Computed values

Crystal, Symmetry, System, Theory, Remark, Result
LiPd2Tl, "I4/mmm, No. 139", after r2SCAN structural relaxation, r²SCAN + SOC + Boltzmann transport with a constant mean free path, the same calculation in r2SCAN missed its lab check; the mean Hall coefficient's sign depends on the scattering that is assumed; so anisotropic that a polycrystal's value can lie far from the mean, low-field Hall coefficient R_0 for H ∥ a at T = 295 K -0.867 ×10⁻¹⁰ m³/C; low-field ordinary Hall coefficient R_H at 295 K for B ∥ c 2.02 ×10⁻¹⁰ m³/C; orientationally averaged weak-field ordinary Hall coefficient at 295 K 0.095 ×10⁻¹⁰ m³/C
NiAsSe, "P2_13, No. 198", after r2SCAN structural relaxation, PBEsol + Boltzmann transport with a constant relaxation time, the same calculation in r2SCAN missed its lab check on Hall coefficients for a constant mean free path; the mean Hall coefficient's sign depends on the scattering that is assumed, "ordinary R_H (295 K, B → 0) -1.74 ×10⁻¹⁰ m³/C"
LaRuSi2, "P2_1/m, No. 11", "structure optimized with r2SCAN, axes chosen so that c > a > b", HSE06 + Boltzmann transport with a constant relaxation time, the same calculation in r2SCAN missed its lab check on Hall coefficients for a constant mean free path; a component's sign depends on the scattering that is assumed, orientationally averaged weak-field ordinary Hall coefficient at 295 K 1.55 ×10⁻¹⁰ m³/C
LaIn3, "Pm-3m, No. 221", after r2SCAN structural relaxation, HSE06 + Boltzmann transport with a constant relaxation time, the same calculation in r2SCAN missed its lab check on Hall coefficients for a constant mean free path; the mean Hall coefficient's sign depends on the scattering that is assumed, "ordinary R_H (295 K, B → 0) -3.31 ×10⁻¹⁰ m³/C"
Al3Ir, "P6_3/mmc, No. 194", after r2SCAN structural relaxation, LAK + Boltzmann transport with a constant mean free path, the same calculation in r2SCAN missed its lab check; a component's sign depends on the scattering that is assumed, low-field Hall coefficient R_0 for H ∥ a at T = 295 K -2.30 ×10⁻¹⁰ m³/C; low-field ordinary Hall coefficient R_H at 295 K for B ∥ c 10.4 ×10⁻¹⁰ m³/C; orientationally averaged weak-field ordinary Hall coefficient at 295 K 1.93 ×10⁻¹⁰ m³/C
V3B4, "Immm, No. 71", "relaxed using the r2SCAN functional, a the shortest axis and c the longest", r²SCAN + Boltzmann transport with a constant relaxation time, this method missed its lab check on Hall coefficients for a constant mean free path, low-field Hall coefficient R_0 for H ∥ a at T = 295 K -3.65 ×10⁻¹⁰ m³/C; ordinary Hall effect (OHE) coefficient in a weak b-axis magnetic field at 295 K (negative for electrons) -0.963 ×10⁻¹⁰ m³/C; low-field ordinary Hall coefficient R_H at 295 K for B ∥ c -1.57 ×10⁻¹⁰ m³/C; orientationally averaged weak-field ordinary Hall coefficient at 295 K -2.06 ×10⁻¹⁰ m³/C
ZrRhP, "Pnma, No. 62", "structure optimized with r2SCAN, axes chosen so that c > a > b", r²SCAN + Boltzmann transport with a constant relaxation time, "this method missed its lab check on Hall coefficients for a constant mean free path; its Fermi surface is small, so slight doping could change this greatly; the mean Hall coefficient's sign depends on the scattering that is assumed", low-field Hall coefficient R_0 for H ∥ a at T = 295 K -135 ×10⁻¹⁰ m³/C; ordinary Hall effect (OHE) coefficient in a weak b-axis magnetic field at 295 K (negative for electrons) -73.8 ×10⁻¹⁰ m³/C; low-field ordinary Hall coefficient R_H at 295 K for B ∥ c -31.4 ×10⁻¹⁰ m³/C; orientationally averaged weak-field ordinary Hall coefficient at 295 K -79.9 ×10⁻¹⁰ m³/C
Heusler YAu2In, -, after r2SCAN structural relaxation, LAK + Boltzmann transport with a constant relaxation time, the same calculation in r2SCAN missed its lab check on Hall coefficients for a constant mean free path; the mean Hall coefficient's sign depends on the scattering that is assumed, "ordinary R_H (295 K, B → 0) -0.206 ×10⁻¹⁰ m³/C"
Ta2Be17, R-3m, r2SCAN structure, r²SCAN + Boltzmann transport with a constant relaxation time, this method missed its lab check on Hall coefficients for a constant mean free path, low-field Hall coefficient R_0 for H ∥ a at T = 295 K 4.93 ×10⁻¹⁰ m³/C; low-field ordinary Hall coefficient R_H at 295 K for B ∥ c 0.925 ×10⁻¹⁰ m³/C; orientationally averaged weak-field ordinary Hall coefficient at 295 K 3.60 ×10⁻¹⁰ m³/C
BaMg2Sn2, "P4/nmm, No. 129", after r2SCAN structural relaxation, HSE06 + Boltzmann transport with a constant relaxation time, the same calculation in r2SCAN missed its lab check on Hall coefficients for a constant mean free path; a component's sign depends on the scattering that is assumed; may not be converged; so anisotropic that a polycrystal's value can lie far from the mean, low-field Hall coefficient R_0 for H ∥ a at T = 295 K 13.8 ×10⁻¹⁰ m³/C; low-field ordinary Hall coefficient R_H at 295 K for B ∥ c -0.409 ×10⁻¹⁰ m³/C; orientationally averaged weak-field ordinary Hall coefficient at 295 K 9.05 ×10⁻¹⁰ m³/C
LuZn2, "Imma, No. 74", "relaxed using the r2SCAN functional, a the shortest axis and c the longest", LAK + Boltzmann transport with a constant mean free path, the same calculation in r2SCAN missed its lab check, low-field Hall coefficient R_0 for H ∥ a at T = 295 K -1.94 ×10⁻¹⁰ m³/C; ordinary Hall effect (OHE) coefficient in a weak b-axis magnetic field at 295 K (negative for electrons) 3.68 ×10⁻¹⁰ m³/C; low-field ordinary Hall coefficient R_H at 295 K for B ∥ c 1.76 ×10⁻¹⁰ m³/C; orientationally averaged weak-field ordinary Hall coefficient at 295 K 1.17 ×10⁻¹⁰ m³/C
ScPdGe, "P-62m, No. 189", after r2SCAN structural relaxation, LAK + Boltzmann transport with a constant relaxation time, the same calculation in r2SCAN missed its lab check on Hall coefficients for a constant mean free path, low-field Hall coefficient R_0 for H ∥ a at T = 295 K 1.42 ×10⁻¹⁰ m³/C; low-field ordinary Hall coefficient R_H at 295 K for B ∥ c 0.635 ×10⁻¹⁰ m³/C; orientationally averaged weak-field ordinary Hall coefficient at 295 K 1.16 ×10⁻¹⁰ m³/C
CaSb2, P21/m, "r2SCAN structure, axes b < a < c", r²SCAN + Boltzmann transport with a constant mean free path, "this method missed its lab check; without dispersion, so weakly bound layers or chains may lie too far apart; a component's sign depends on the scattering that is assumed; the bands' parts of the mean Hall coefficient nearly cancel, so unequal scattering could change even its sign; so anisotropic that a polycrystal's value can lie far from the mean", orientationally averaged weak-field ordinary Hall coefficient at 295 K 8.32 ×10⁻¹⁰ m³/C
CaCu, "P2_1/m, No. 11", "structure optimized with r2SCAN, axes chosen so that c > a > b", r²SCAN + Boltzmann transport with a constant mean free path, this method missed its lab check; so anisotropic that a polycrystal's value can lie far from the mean, orientationally averaged weak-field ordinary Hall coefficient at 295 K -3.96 ×10⁻¹⁰ m³/C
NiCuSb2, "P-3m1, No. 164", after r2SCAN structural relaxation, r²SCAN + SOC + Boltzmann transport with a constant relaxation time, the same calculation in r2SCAN missed its lab check on Hall coefficients for a constant mean free path; the mean Hall coefficient's sign depends on the scattering that is assumed, low-field Hall coefficient R_0 for H ∥ a at T = 295 K -0.249 ×10⁻¹⁰ m³/C; low-field ordinary Hall coefficient R_H at 295 K for B ∥ c 0.093 ×10⁻¹⁰ m³/C; orientationally averaged weak-field ordinary Hall coefficient at 295 K -0.135 ×10⁻¹⁰ m³/C
ScNi4Sn, "F-43m, No. 216", -, r²SCAN + Boltzmann transport with electron-phonon scattering, this method missed its lab check on Hall coefficients for a constant mean free path, "ordinary R_H (295 K, B → 0) 2.69 ×10⁻¹⁰ m³/C; lattice-scattering-limited Hall mobility at 295 K 5.3 cm²/Vs"
K2Mg5Sn3, "I4/mmm, No. 139", after r2SCAN structural relaxation, HSE06 + Boltzmann transport with a constant relaxation time, the same calculation in r2SCAN missed its lab check on Hall coefficients for a constant mean free path; a component's sign depends on the scattering that is assumed; so anisotropic that a polycrystal's value can lie far from the mean, low-field Hall coefficient R_0 for H ∥ a at T = 295 K -10.4 ×10⁻¹⁰ m³/C; low-field ordinary Hall coefficient R_H at 295 K for B ∥ c 55.5 ×10⁻¹⁰ m³/C; orientationally averaged weak-field ordinary Hall coefficient at 295 K 11.6 ×10⁻¹⁰ m³/C
Ni3Sn-type MoRh3, -, after r2SCAN structural relaxation, r²SCAN + SOC + Boltzmann transport with a constant mean free path, the same calculation in r2SCAN missed its lab check, low-field Hall coefficient R_0 for H ∥ a at T = 295 K 0.297 ×10⁻¹⁰ m³/C; low-field ordinary Hall coefficient R_H at 295 K for B ∥ c 2.16 ×10⁻¹⁰ m³/C; orientationally averaged weak-field ordinary Hall coefficient at 295 K 0.919 ×10⁻¹⁰ m³/C
L12 TaIr3, Pm-3m, r2SCAN structure, LAK + Boltzmann transport with a constant mean free path, the same calculation in r2SCAN missed its lab check, "ordinary R_H (295 K, B → 0) 0.337 ×10⁻¹⁰ m³/C"
TaNiB, "Cmcm, No. 63", "r2SCAN cell and atomic positions, with b > a > c", HSE06 + Boltzmann transport with a constant relaxation time, the same calculation in r2SCAN missed its lab check on Hall coefficients for a constant mean free path; a component's sign depends on the scattering that is assumed; so anisotropic that a polycrystal's value can lie far from the mean, low-field Hall coefficient R_0 for H ∥ a at T = 295 K 3.42 ×10⁻¹⁰ m³/C; ordinary Hall effect (OHE) coefficient in a weak b-axis magnetic field at 295 K (negative for electrons) -0.974 ×10⁻¹⁰ m³/C; low-field ordinary Hall coefficient R_H at 295 K for B ∥ c 4.34 ×10⁻¹⁰ m³/C; orientationally averaged weak-field ordinary Hall coefficient at 295 K 2.26 ×10⁻¹⁰ m³/C
Zr2PdSb3, "P-4m2, No. 115", after r2SCAN structural relaxation, HSE06 + Boltzmann transport with a constant mean free path, the same calculation in r2SCAN missed its lab check; a component's sign depends on the scattering that is assumed; so anisotropic that a polycrystal's value can lie far from the mean, low-field Hall coefficient R_0 for H ∥ a at T = 295 K 7.14 ×10⁻¹⁰ m³/C; low-field ordinary Hall coefficient R_H at 295 K for B ∥ c 0.509 ×10⁻¹⁰ m³/C; orientationally averaged weak-field ordinary Hall coefficient at 295 K 4.93 ×10⁻¹⁰ m³/C
YPt2Si, "Pnma, No. 62", "r²SCAN geometry, cell setting with c < b < a", r²SCAN + Boltzmann transport with a constant mean free path, this method missed its lab check, low-field Hall coefficient R_0 for H ∥ a at T = 295 K -3.67 ×10⁻¹⁰ m³/C; ordinary Hall effect (OHE) coefficient in a weak b-axis magnetic field at 295 K (negative for electrons) -6.45 ×10⁻¹⁰ m³/C; low-field ordinary Hall coefficient R_H at 295 K for B ∥ c -4.90 ×10⁻¹⁰ m³/C; orientationally averaged weak-field ordinary Hall coefficient at 295 K -5.01 ×10⁻¹⁰ m³/C
LaRh, "Cmcm, No. 63", "r2SCAN-relaxed structure, a < c < b", PBEsol + Boltzmann transport with a constant mean free path, the same calculation in r2SCAN missed its lab check, low-field Hall coefficient R_0 for H ∥ a at T = 295 K -4.83 ×10⁻¹⁰ m³/C; ordinary Hall effect (OHE) coefficient in a weak b-axis magnetic field at 295 K (negative for electrons) 11.7 ×10⁻¹⁰ m³/C; low-field ordinary Hall coefficient R_H at 295 K for B ∥ c -19.1 ×10⁻¹⁰ m³/C; orientationally averaged weak-field ordinary Hall coefficient at 295 K -4.05 ×10⁻¹⁰ m³/C
YIr3B2, "P6/mmm, No. 191", after r2SCAN structural relaxation, r²SCAN + Boltzmann transport with a constant mean free path, "this method missed its lab check; the bands' parts of the mean Hall coefficient nearly cancel, so unequal scattering could change even its sign; so anisotropic that a polycrystal's value can lie far from the mean", low-field Hall coefficient R_0 for H ∥ a at T = 295 K 1.48 ×10⁻¹⁰ m³/C; low-field ordinary Hall coefficient R_H at 295 K for B ∥ c -4.26 ×10⁻¹⁰ m³/C; orientationally averaged weak-field ordinary Hall coefficient at 295 K -0.434 ×10⁻¹⁰ m³/C
ScNi2, Fd-3m, r2SCAN structure, r²SCAN + Boltzmann transport with a constant relaxation time, this method missed its lab check on Hall coefficients for a constant mean free path, "ordinary R_H (295 K, B → 0) 3.37 ×10⁻¹⁰ m³/C"
La2Ni2I, "P-6m2, No. 187", after r2SCAN structural relaxation, PBEsol + Boltzmann transport with a constant relaxation time, "the same calculation in r2SCAN missed its lab check on Hall coefficients for a constant mean free path; without dispersion, so weakly bound layers or chains may lie too far apart; the mean Hall coefficient's sign depends on the scattering that is assumed; so anisotropic that a polycrystal's value can lie far from the mean", low-field Hall coefficient R_0 for H ∥ a at T = 295 K -1.49 ×10⁻¹⁰ m³/C; low-field ordinary Hall coefficient R_H at 295 K for B ∥ c 10.7 ×10⁻¹⁰ m³/C; orientationally averaged weak-field ordinary Hall coefficient at 295 K 2.57 ×10⁻¹⁰ m³/C
Pt2ZrIn, "Fm-3m, No. 225", after r2SCAN structural relaxation, r²SCAN + Boltzmann transport with a constant mean free path, "this method missed its lab check; the lattice has imaginary phonons at 295 K in one or more functionals; the bands' parts of the mean Hall coefficient nearly cancel, so unequal scattering could change even its sign", "ordinary R_H (295 K, B → 0) 0.035 ×10⁻¹⁰ m³/C"
B32 LiIn, -, after r2SCAN structural relaxation, PBEsol + Boltzmann transport with a constant relaxation time, the same calculation in r2SCAN missed its lab check on Hall coefficients for a constant mean free path; the lattice has imaginary phonons at 295 K in one or more functionals; the mean Hall coefficient's sign depends on the scattering that is assumed, "ordinary R_H (295 K, B → 0) 18.8 ×10⁻¹⁰ m³/C"
LaIr4B4, "P4_2/n, No. 86", after r2SCAN structural relaxation, r²SCAN + Boltzmann transport with a constant relaxation time, this method missed its lab check on Hall coefficients for a constant mean free path; so anisotropic that a polycrystal's value can lie far from the mean, low-field Hall coefficient R_0 for H ∥ a at T = 295 K 3.77 ×10⁻¹⁰ m³/C; low-field ordinary Hall coefficient R_H at 295 K for B ∥ c -27.9 ×10⁻¹⁰ m³/C; orientationally averaged weak-field ordinary Hall coefficient at 295 K -6.79 ×10⁻¹⁰ m³/C
WBe12, "I4/mmm, No. 139", after r2SCAN structural relaxation, LAK + Boltzmann transport with a constant relaxation time, the same calculation in r2SCAN missed its lab check on Hall coefficients for a constant mean free path; a component's sign depends on the scattering that is assumed, low-field Hall coefficient R_0 for H ∥ a at T = 295 K 2.82 ×10⁻¹⁰ m³/C; low-field ordinary Hall coefficient R_H at 295 K for B ∥ c 10.8 ×10⁻¹⁰ m³/C; orientationally averaged weak-field ordinary Hall coefficient at 295 K 5.47 ×10⁻¹⁰ m³/C
ScCu2Si2, "I4/mmm, No. 139", after r2SCAN structural relaxation, LAK + Boltzmann transport with a constant relaxation time, the same calculation in r2SCAN missed its lab check on Hall coefficients for a constant mean free path, low-field Hall coefficient R_0 for H ∥ a at T = 295 K 2.23 ×10⁻¹⁰ m³/C; low-field ordinary Hall coefficient R_H at 295 K for B ∥ c 0.514 ×10⁻¹⁰ m³/C; orientationally averaged weak-field ordinary Hall coefficient at 295 K 1.66 ×10⁻¹⁰ m³/C
MgRuSn4, "I4/mcm, No. 140", after r2SCAN structural relaxation, r²SCAN + SOC + Boltzmann transport with a constant mean free path, the same calculation in r2SCAN missed its lab check; the mean Hall coefficient's sign depends on the scattering that is assumed; so anisotropic that a polycrystal's value can lie far from the mean, low-field Hall coefficient R_0 for H ∥ a at T = 295 K -18.8 ×10⁻¹⁰ m³/C; low-field ordinary Hall coefficient R_H at 295 K for B ∥ c -24.4 ×10⁻¹⁰ m³/C; orientationally averaged weak-field ordinary Hall coefficient at 295 K -20.7 ×10⁻¹⁰ m³/C